Calculated properties

## Fe3Nb(PO4)6 (R3, No. 146)
r2SCAN+U results
ΔE_f: -2.1 eV/atom